DFT results

Crystal, Space group, Method, Result
titanium aluminide (TiAl), "Cmcm, No. 63", r2SCAN meta-GGA, reflectivity at 450 nm 49 %; reflectivity at 550 nm 49 %; reflectivity at 633 nm 49 %; reflectivity at 650 nm 49 %
GaBi, P4/nmm, r²SCAN+rVV10, hyperbolic bandwidth 0.16 eV; average interband ε₂ between 800 and 2500 nm 34
Ba2Pt6AlSi, "R-3m, No. 166", r2SCAN meta-GGA, density of states at the Fermi energy including spin-orbit interaction 0.57 per eV per atom
sodalite-type strontium sulfoaluminate, "I-43m, No. 217", r2SCAN meta-GGA, avg. Bader charge (Sr) 1.68 e; avg. Bader charge (Al) 2.57 e; avg. Bader charge (S) 3.99 e; avg. Bader charge (O) -1.63 e
BaNiPdAs2, "I-4m2, No. 119", r2SCAN meta-GGA, As 4s orbital occupancy per atom 1.7; As 4s-band center vs. E_F (occupied states) -11.42 eV; As 4p orbital occupancy per atom 4.0; As 4p-band center vs. E_F (occupied states) -3.52 eV
Li2LaCeS4, "P2/m, No. 10", r2SCAN meta-GGA, Ce magnetic moment 0.99 μ_B
Sr2NiCuGa2, "Ibam, No. 72", r2SCAN meta-GGA, average Bader volume of Sr 22.9 Å3; average Bader volume of Ni 17.3 Å3; average Bader volume of Cu 17.5 Å3; average Bader volume of Ga 29.5 Å3
Pd2InBi, "Pbcm, No. 57", HSE06 hybrid DFT, theoretical energy gap including spin-orbit interaction 0.00 eV